DFT results

- Al23SnB8N32 (P1): r²SCAN volume 9.8 Å³/atom
- Li3Ir (P-6m2): r2SCAN+rVV10 formation energy -0.05 eV/atom
- ordered CuAlTe1.5Se0.5 (P222_1): a search for surface states (r2SCAN) (remark: may differ on a face or cut of like energy) calculated reach of empty surface states into the gap 0.27 eV, calculated reach of filled surface states into the gap 0.00 eV, calculated part of the gap that surface states fill 0.27 eV
- Cd2FeRu(P2O7)2 (P-1): r2SCAN+D4 (remark: the magnetic order is undecided) magnetic moment 0.00 μB/atom